Computed values

HSE06 hybrid DFT run on Cs2AgAuCl2Br4 (I4/mmm, tetragonal) finished: ΔEf = -1.1 eV per atom
optB88-vdW run on Ga4AlP3As2 (R3m, rhombohedral) finished: effective mass of electrons = 0.08 m_e
r2SCAN+D3(BJ) run on Zr2TiSn2Se10 (C2/m, monoclinic), neutral vacant Se site (next to 2 Ti and 1 Zr), 30-atom cell, from the pure elements finished: ΔEf = 2.6 eV
r2SCAN meta-GGA run on Mg4Pt2InAl (P-6m2, hexagonal), (11-20) facet, 6.7 Å film finished: average nearest-neighbour interatomic distance = 2.648 Å, slab thickness d between the centres of the outermost atoms = 5.033 Å, smallest interatomic separation = 2.416 Å
BEEF-vdW run on Ni2AgSn4 (R-3m, rhombohedral) (remark: doubtful: it includes the strain energy of another functional's geometry) finished: ΔEf = -0.1 eV per atom
SCAN run on Ni2Ge (P6_3/mmc, hexagonal), As incorporated on the Ge sublattice, 1 in 12 (remark: doubtful: it includes the strain energy of another functional's geometry) finished: energy of substitution = 0.3 eV
DFT (PBEsol) run on Al6PAs3Sb2 (Pm), neutral Li interstitial, 24-atom cell finished: theoretical widest band gap in the vicinity of the Fermi level = 0.786 eV, theoretical energy separation between the highest filled and lowest empty states = 0.000 eV
DFT (PBEsol) run on Ba4InO, (001) surface slab, about 9 Å thick (on the ordered crystal's own axes), with Sr for the outermost Ba finished: average nearest-neighbour interatomic distance = 2.613 Å, vertical distance between the top and bottom atoms = 6.618 Å, dNN between a substituted site and the rest of the film = 2.334 Å
PBEsol+D3(BJ) run on SnAgAuInBi (P3m1, trigonal) finished: mean density of states in a window of roughly ±0.4 eV centred on EF = 0.402 states/eV per atom
PBEsol+DMFT run on MgRh2 (Fd-3m, cubic) finished: largest screened d-shell local moment in the paramagnetic phase = 0.123 Bohr magnetons, maximum short-time (τ = 0) d-shell moment = 1.184 Bohr magnetons
HSE03 run on Cu2FeSnS4 (I-42m, tetragonal), (100) facet, 5.4 Å film (remark: not the ground state) finished: net magnetic moment μ = 0.5 μ_B/atom
r2SCAN meta-GGA run on RaCa2Sb2 (P-3m1, trigonal) finished: atomic volume = 41 Å³ per atom
PET-MAD-S 1.6 (machine-learned potential) run on MgCd3Hg4Te8 (Pm, monoclinic), Bi incorporated on the Hg sublattice (site 1 of 4), 1 in 8 finished: energy of substitution = 0.6 eV
r2SCAN meta-GGA run on ScO (R-3m, rhombohedral), (10-10) facet, 9.5 Å film finished: electron work function = 3.2 eV
HSE06 hybrid DFT run on Na2HgSnSe4 (I-4, tetragonal) finished: theoretical bandgap = 2.0 eV
PET-OMat-S (machine-learned potential) run on La2AuCu4Sn3 (C222, orthorhombic), Fe incorporated on the Cu sublattice (site 1 of 3), 1 in 12 finished: energy of substitution = 0.8 eV
r2SCAN meta-GGA run on MgZn2-type Na2Ba, neutral interstitial N, 36-atom cell finished: mean density of states in a window of roughly ±0.4 eV centred on EF = 0.761 states/eV per atom
optB88-vdW run on Hf2Zn2Ga (Cmmm, orthorhombic) (remark: doubtful: it includes the strain energy of another functional's geometry) finished: ΔEf = -0.3 eV per atom
r2SCAN meta-GGA run on TlAsSe3 (P2_1, monoclinic), neutral Se on the As site, 40-atom cell finished: theoretical widest band gap in the vicinity of the Fermi level = 0.647 eV, theoretical energy separation between the highest filled and lowest empty states = 0.000 eV
mBEEF run on Sr4Mg3Zn2, (110) film, about 8 Å thick (on the ordered crystal's own axes), with In for the outermost Zn finished: mean density of states in a window of roughly ±0.2 eV centred on EF = 0.854 states/eV per atom
r2SCAN+SOC run on MgScPd4Sn2 (R-3m, rhombohedral), (11-20) facet, 6.8 Å film (remark: doubtful: it includes the strain energy of another functional's geometry) finished: surface formation energy = 1.1 J/m2
r2SCAN meta-GGA run on In4PAs2Sb (I-42m, tetragonal), (100) facet, 9.2 Å film finished: average nearest-neighbour interatomic distance = 2.617 Å, slab thickness d between the centres of the outermost atoms = 6.788 Å, smallest interatomic separation = 2.533 Å
DFT (PBEsol) run on Co2NiGa3 (P4/mmm, tetragonal) finished: C33 = 207.9 GPa, C44 = 114.8 GPa, νH = 0.346, longitudinal sound velocity vl (polycrystalline) = 5.514 km/s, polycrystalline transverse sound velocity = 2.679 km/s, ΘD (elastic) = 395.8 K
HSE06 hybrid DFT run on CaTl2Br4 (P-1, triclinic), neutral vacant Br site (2-fold site), 35-atom cell finished: theoretical widest band gap in the vicinity of the Fermi level = 2.892 eV, theoretical energy separation between the highest filled and lowest empty states = 0.834 eV, total spin magnetic moment of the cell = 1 Bohr magnetons, maximum local spin moment = 0.168 Bohr magnetons